compound  space group  system  theory  valence band maximum below the vacuum level [eV]
HfZr3S8  R-3m, No. 166  free-standing 2D crystal, 1L  HSE06+D3  7.07
barium zirconium oxide (BaZrO3)  R-3c, No. 167  (11-20) slab, film thickness 11.8 Å  HISS  7.43
americium trichloride (AmCl3)  P63/m, No. 176  (0001) slab, film thickness 4.1 Å  PBEsol+U  7.55
RbBeCl3(010) surface  Cmc21, No. 36  film thickness 6.9 Å  MS2  6.90